Simulation summary

Formula & Space group & Theory & Remark & Highest optical phonon frequency at Γ [cm^-1] \\
\hline
TaRuCu4 & F-43m & HSE06 & without LO-TO splitting & 389 \\